Rh4Ir5 [I4/mmm] by r²SCAN → K_0 337 GPa
Fe2P-type Pd2Si(11-21) deposited on tetragonal CuAl2(211) by r²SCAN+rVV10 → interfacial work of separation 2.76 J/m², minimum interfacial distance 2.35 angstrom, Φ(film) − Φ(substrate) 0.823 eV
Zr3GeO8 [I-42m] by r²SCAN+rVV10 → r2SCAN+rVV10 work of adhesion W_ad with Al(111) 1.59 J/m², wetting ratio W_ad/2γ with Al(111) (r²SCAN+rVV10) 0.725
GaFeMn [P63/mmc, no. 194], (10-12) facet by r²SCAN → surface energy 1.59 J/m²
cubic Si(100) deposited on monoclinic Sc2Si2O7(110), lattice match 2 by r²SCAN+rVV10 → interfacial work of separation 1.04 J/m², minimum interfacial distance 1.74 angstrom, interfacial dipole 0.990 eV
trigonal Ta2C(0001) deposited on tetragonal CuAl2(110) by r²SCAN+rVV10 → interfacial work of separation 4.04 J/m², minimum interfacial distance 2.65 angstrom, Φ(film) − Φ(substrate) 0.562 eV
zinc-blende ZnSe [F-43m, no. 216] by r²SCAN → r2SCAN work of adhesion to Mg(0001) 0.53 J/m², γ_int with Mg(0001) (r2SCAN) 0.51 J/m², adhesion-to-cohesion ratio for contact with magnesium (0001) at the r²SCAN level 0.434
hexagonal WB2(0001) deposited on orthorhombic MgSiN2(120), lattice match 2 by r²SCAN+rVV10 → minimum interfacial distance 1.98 angstrom, interfacial dipole 1.17 eV